Simulation summary

With r2SCAN shifted to the HSE06 gap, we obtain for alpha-CdCrO4 an onset of direct absorption at 1 per μm of 3.55 eV, a theoretical onset above band gap of 0.02 eV, an onset of direct absorption at 10 per μm of 4.04 eV, a direct absorption at 589 nm of 0.00 per μm and an efficiency of an ideal solar cell 0.5 μm thick by direct absorption of 1.0 %. With r2SCAN shifted to the HSE06 gap, we obtain for NaAc(SO4)2 (space group P-1, #2) an onset of direct absorption at 1 per μm of 8.57 eV, a theoretical onset above band gap of 0.78 eV, an onset of direct absorption at 10 per μm of 8.90 eV, a direct absorption at 589 nm of 0.00 per μm and an efficiency of an ideal solar cell 0.5 μm thick by direct absorption of 0.0 %. With r2SCAN shifted to the HSE06 gap, we obtain for La2BiF11 (space group Ibam) an onset of direct absorption at 1 per μm of 3.95 eV, a theoretical onset above band gap of 0.54 eV, an onset of direct absorption at 10 per μm of 4.60 eV, a direct absorption at 589 nm of 0.00 per μm and an efficiency of an ideal solar cell 0.5 μm thick by direct absorption of 0.3 %. With r2SCAN+rVV10 shifted to the HSE06 gap, we obtain for C12H9NO3S2 (space group P-1, #2) an onset of direct absorption at 1 per μm of 2.83 eV, a theoretical onset above band gap of 0.07 eV, an onset of direct absorption at 10 per μm of 3.06 eV, a direct absorption at 589 nm of 0.00 per μm and an efficiency of an ideal solar cell 0.5 μm thick by direct absorption of 6.4 %. Calculations on C10H16N2O4 (space group P2_1, #4) with r2SCAN+rVV10 shifted to the HSE06 gap yield an onset of direct absorption at 1 per μm of 5.52 eV, a theoretical onset above band gap of 0.84 eV, an onset of direct absorption at 10 per μm of 5.63 eV, a direct absorption at 589 nm of 0.00 per μm and an efficiency of an ideal solar cell 0.5 μm thick by direct absorption of 0.0 %. With r2SCAN+rVV10 shifted to the HSE06 gap, we obtain for Cs2ZrBr4F2 (space group C2/m, #12) an onset of direct absorption at 1 per μm of 4.32 eV, a theoretical onset above band gap of 0.17 eV, an onset of direct absorption at 10 per μm of 4.45 eV, a direct absorption at 589 nm of 0.00 per μm and an efficiency of an ideal solar cell 0.5 μm thick by direct absorption of 0.0 %. With r2SCAN+rVV10 shifted to the HSE06 gap, we obtain for CsZn2Br5 (space group P2_1/m, #11) an onset of direct absorption at 1 per μm of 4.59 eV, a theoretical onset above band gap of 0.08 eV, an onset of direct absorption at 10 per μm of 5.21 eV, a direct absorption at 589 nm of 0.00 per μm and an efficiency of an ideal solar cell 0.5 μm thick by direct absorption of 0.0 %. Calculations on Rb2Cr2O7 (space group P-1) with r2SCAN shifted to the HSE06 gap yield an onset of direct absorption at 1 per μm of 4.23 eV, a theoretical onset above band gap of 0.03 eV, an onset of direct absorption at 10 per μm of 4.38 eV, a direct absorption at 589 nm of 0.00 per μm and an efficiency of an ideal solar cell 0.5 μm thick by direct absorption of 0.0 %.